Calculated properties

Compound, Space group, System, Functional, Remark, Result, experimental value
SrPbCu2As2, No. 164, -, PET-OMat-S (machine-learned potential), -, average volume per atom 22 Å3/atom, -
Sn3Ge8Pb, No. 156, (11-20)-plane biaxial strain: -2.25%, optPBE-vdW, without LO-TO splitting, top zone-centre optical mode 252 cm⁻¹, -
Rb3Sc2AlSb3H3, No. 146, -, MS1, -, "theoretical direct gap Eg,dir 1.856 eV", -
ordered In0.5Ga0.5S, No. 11, -, r2SCAN+SOC, -, average volume per atom 28 Å3/atom, -
ordered GaAs0.75P0.25, No. 8, -, r2SCAN, -, mass density 5.025 g/cc; average nearest-neighbor distance ⟨dNN⟩ 2.409 Å; a 14.73 Å; unit-cell parameter b 3.955 Å; unit cell dimension c 6.848 Å; interaxial angle β in the conventional cell 117.7 °, -
YCo4Ga, No. 216, -, SevenNet-0 (machine-learned potential), -, average volume per atom 14 Å3/atom, -
Zr2MoPt, No. 225, -, SevenNet-l3i5 (machine-learned potential), -, average volume per atom 19 Å3/atom, -
PdCuIn4, No. 123, -, PBEsol, -, ΔHf -0.2 eV atom⁻¹, -
Li2CaI4, No. 12, -, PET-OMat-S (machine-learned potential), -, lowest ω_opt(Γ) (< 0 if imaginary) 29.24 cm⁻¹, -
Ni5InP, No. 123, -, r2SCAN+rVV10, -, average volume per atom 12 Å3/atom, -
AgCu2Al2, No. 156, -, LDA, -, average volume per atom 15 Å3/atom, -
TaMoCo2, No. 65, -, PBEsol, -, ΔHf -0.1 eV atom⁻¹, -
Nb2MoZn, P4/mmm, -, r2SCAN, -, a 3.282 Å; unit cell dimension c 6.091 Å; mass density 8.787 g/cc; average nearest-neighbor distance ⟨dNN⟩ 2.771 Å, -
PtPdSe4, No. 12, -, PBEsol+DMFT, -, largest lasting magnetic moment of any d shell in the paramagnetic regime 0.049 μB; largest instantaneous d-shell magnetic moment 0.953 μB; quasiparticle mass renormalization 1.027, -
ZrW2O8, C2/m, -, LDA, doubtful, hole eff. mass (directional harmonic avg.) 2.863 m0, -
ordered Sr0.5Ca0.5Cd2O3, No. 5, -, r2SCAN, -, ΔHf -1.9 eV atom⁻¹, -
Rb2CdF4, No. 139, "(001) biaxial strain, ε∥ = +1.6%, ε⊥ = 0", r2SCAN, -, energy relative to the unstrained structure 3.018 meV/atom; average of the two in-plane principal stresses (tension taken as positive) 1.494 GPa, -
W8AlC3, No. 89, -, r2SCAN, -, electronic DOS in a window of about ±0.4 eV centered on the Fermi energy 0.482 states/eV per atom; maximum zone-centre phonon frequency ω_max of the modelled cell 674.9 cm⁻¹, -
LuZnPO, R-3m, -, r2SCAN+D3(BJ)-ATM, -, theoretical bandgap 1.3 eV, -
SiS2F5, No. 12, -, r2SCAN, doubtful: it includes the strain energy of another functional's geometry, ΔHf -2.2 eV atom⁻¹, -
Cs2CdZrO4, I-4, -, optB86b-vdW, -, electron band mass 0.50 m0, -
ramsdellite TiO2, Pnma, at 20 GPa, HSE06, without LO-TO splitting, top zone-centre optical mode 879 cm⁻¹, "TiO2 (rutile, P42/mnm) at ambient pressure: highest zone-centre phonon 826 cm⁻¹ (B2g, highest Raman-active mode)"
CsKSe, No. 216, -, RPA@r2SCAN, -, ΔHf -1.3 eV atom⁻¹, -
Ba3STe2, No. 164, -, PBEsol, -, ΔHf -1.9 eV atom⁻¹, -
ordered Mg0.25Cd0.75Te, No. 12, -, PBEsol, -, average volume per atom 27 Å3/atom, -
Al4Se3SCl4, No. 156, -, HSE06+D3, -, average volume per atom 26 Å3/atom, -
Rh10SnPb, No. 12, "under uniaxial strain of +2% in the [100] direction, other dimensions fixed", PET-OMat-S (machine-learned potential), -, energy relative to the unstrained structure 5.380 meV/atom; axial stress under uniaxial loading (tensile positive) 5.537 GPa, -
boron nitride (BN), No. 42, strained +1.8% in shear between [001] and [010], HSE06, -, theoretical bandgap 4.7 eV, unstrained BN (phase not stated): band gap 6.0 eV (indirect)
Ba3Ti2S6, No. 139, (001)-plane biaxial strain: -0.5%, PBEsol, -, a 4.696 Å; unit cell dimension c 24.33 Å; mass density 4.335 g/cc; average nearest-neighbor distance ⟨dNN⟩ 2.552 Å; shortest Ba nearest-neighbour distance 3.114 Å; distance from Ba to its farthest first-shell neighbor 3.775 Å, -
Ba2TiMnO6, No. 225, -, PBEsol, not the ground state; without LO-TO splitting, top zone-centre optical mode 713 cm⁻¹, -
In3P2, No. 164, -, r2SCAN+SOC, -, average volume per atom 25 Å3/atom, -
La2InGe, Amm2, -, r2SCAN, -, electrical resistivity at 300 K 116 micro-ohm cm, -